Simulation summary

We ran r²SCAN on AuPtNb (space group Cmcm, no. 63) and found that its worst-axis ρ0λ is 22.0 ×10⁻¹⁶ Ω m². We ran r²SCAN on Al3PdCa3Si2 (space group P-62m, no. 189) and found that its worst-axis ρ0λ is 28.7 ×10⁻¹⁶ Ω m². When CrRu2Ge (space group P4/mmm, no. 123) is calculated with r²SCAN, the worst-axis ρ0λ is 47.7 ×10⁻¹⁶ Ω m². We ran r²SCAN on Y4ScAg5 (space group P4/mmm) and found that its worst-axis ρ0λ is 19.9 ×10⁻¹⁶ Ω m². When Rh6TiZr5 (space group C2/m, no. 12) is calculated with r²SCAN, the worst-axis ρ0λ is 40.6 ×10⁻¹⁶ Ω m². When Ag5AuZn6 (space group Immm) is calculated with r²SCAN, the worst-axis ρ0λ is 11.0 ×10⁻¹⁶ Ω m². When PdPt3Zn (space group P21/m) is calculated with r²SCAN, the worst-axis ρ0λ is 19.1 ×10⁻¹⁶ Ω m². When PdNiP (space group P-62m, no. 189) is calculated with r²SCAN, the worst-axis ρ0λ is 12.7 ×10⁻¹⁶ Ω m². We ran r²SCAN on La5Si3N (space group I4/mcm, no. 140) and found that its worst-axis ρ0λ is 71.3 ×10⁻¹⁶ Ω m² and its current spin polarization is 55 %. When Ga2Ba6O (space group P21/c, no. 14) is calculated with r²SCAN, the worst-axis ρ0λ is 51.1 ×10⁻¹⁶ Ω m² and the current spin polarization is -8 %. We ran r²SCAN on Al15Ga3Cu2La5 (space group I4mm, no. 107) and found that its worst-axis ρ0λ is 34.0 ×10⁻¹⁶ Ω m². We ran r²SCAN on Hf2CoGe2 (space group C2/m) and found that its worst-axis ρ0λ is 32.3 ×10⁻¹⁶ Ω m². When ZnPtNi2 (space group I4/mmm, no. 139) is calculated with r²SCAN, the worst-axis ρ0λ is 9.97 ×10⁻¹⁶ Ω m² and the current spin polarization is 64 %. We ran r²SCAN on La2GeSi (space group Cmc21) and found that its worst-axis ρ0λ is 26.5 ×10⁻¹⁶ Ω m². We ran r²SCAN on Mg2In5Ga2 (space group P-1) and found that its worst-axis ρ0λ is 13.8 ×10⁻¹⁶ Ω m². When Al2Ta3TiC2 (space group P3m1, no. 156) is calculated with r²SCAN, the worst-axis ρ0λ is 50.1 ×10⁻¹⁶ Ω m². We ran r²SCAN on CuNi4Y2Ge3 (space group P-4m2, no. 115) and found that its worst-axis ρ0λ is 16.8 ×10⁻¹⁶ Ω m². We ran r²SCAN on ScPd2Zn9 (space group R-3m) and found that its worst-axis ρ0λ is 36.3 ×10⁻¹⁶ Ω m². When Al2Co5SiB2 (space group P4/mbm, no. 127) is calculated with r²SCAN, the worst-axis ρ0λ is 30.9 ×10⁻¹⁶ Ω m² and the current spin polarization is 30 %. When Fe3Co (space group P4/mmm) is calculated with r²SCAN, the worst-axis ρ0λ is 11.1 ×10⁻¹⁶ Ω m² and the current spin polarization is 66 %. We ran r²SCAN on Zr2Nb3Ga4 (space group P21/c) and found that its worst-axis ρ0λ is 35.0 ×10⁻¹⁶ Ω m². When Sn2LaSr (space group P4/mmm, no. 123) is calculated with r²SCAN, the worst-axis ρ0λ is 28.8 ×10⁻¹⁶ Ω m². We ran r²SCAN on Ca2Pd4InAs3 (space group P-4m2) and found that its worst-axis ρ0λ is 20.5 ×10⁻¹⁶ Ω m². We ran r²SCAN on PtMg3Sc3Si2 (space group P-62m, no. 189) and found that its worst-axis ρ0λ is 61.1 ×10⁻¹⁶ Ω m².